formula, space group, case, method, remark, EA [eV]
tetragonal SnPbO₂, P4/nmm, "two-dimensional crystal, layer count 3", HSE06@PBE, doubtful, 2.33